## GaPdSr (Pbcm)
DFT-r2SCAN results
bandwidth of hyperbolic dispersion: 0.00 eV
average imaginary part of the interband relative permittivity (800–2500 nm): 35

## Ca6Ga5Al (Cmmm)
DFT-r2SCAN results
real dielectric function ε_1(633 nm): -12
ε_2 at 633 nm: 14

## IrVNb₂ (Ama2)
DFT-r2SCAN results
real dielectric function ε_1(633 nm): -4.6
ε_2 at 633 nm: 40

## Ni3RuSi4 (Pm)
DFT-r2SCAN results
bulk elastic modulus: 196 GPa

## TaAc₃O₇ (Cmcm)
r2SCAN with spin–orbit coupling results
energy separation of the spin-split valence bands: 0.00 meV
spin-splitting coefficient α_VB: 0.00 eV Å
spin-splitting energy ΔE (CB): 0.00 meV
coefficient α of the linear-in-k spin splitting in the conduction band: 0.00 eV Å

## BaLaB₂O₆ (R3̄)
DFT-r2SCAN results
interband imaginary permittivity ε″ at 3 eV: 0.00
interband imaginary permittivity ε″ at 5 eV: 0.04

## KVO₂(SO₄)·H₂O (P2₁2₁2₁)
DFT-r2SCAN results
volume: 11.9 Å3/atom

## (NH₄)₂Fe(C₂O₄)Cl₃·2H₂O (P2₁/m)
r2SCAN+U+rVV10 results
hull distance: 59 meV atom⁻¹
density ρ: 1.83 g/cm3

## PtPd₂Ca₃ (P4/mmm)
DFT-r2SCAN results
interband imaginary permittivity ε″ at 0.5 eV: 49
interband imaginary permittivity ε″ at 0.75 eV: 43
interband imaginary permittivity ε″ at 1 eV: 59
interband imaginary permittivity ε″ at 1.25 eV: 40
interband imaginary permittivity ε″ at 1.5 eV: 22
interband imaginary permittivity ε″ at 2 eV: 8.9

## In₂IrLa₅ (Pbam)
DFT-r2SCAN results
interband imaginary permittivity ε″ at 3 eV: 8.7
interband imaginary permittivity ε″ at 5 eV: 6.7

## Ti₃S₄ (Cmmm)
DFT-r2SCAN results
volume: 17.1 Å3/atom

## In₃IrSc₄ (P4/mmm)
DFT-r2SCAN results
formation enthalpy: -0.69 eV/atom

## C16H48Si8 (P-1)
r2SCAN+rVV10 results
CBM effective mass: 12.00 m0

## C₆H₇ClN₂O₂ (P1̄)
r2SCAN+rVV10 results
hole eff. mass (13° from [101]): 2.0 m0
hole eff. mass (5° from [110]): 5.2 m0
hole eff. mass (5° from [11̄1̄]): 29 m0

## Fe2PtAu (P4/mmm)
DFT-r2SCAN results
Fe 3d partial density of states at the Fermi level per eV per Fe atom: 0.82
Pt 5d partial density of states at the Fermi level per eV per Pt atom: 0.23
Au 5d partial density of states at the Fermi level per eV per Au atom: 0.17

## NiBiSr₂O₆ (I4/m)
r2SCAN+U results
elastic constant C16: -13.5 GPa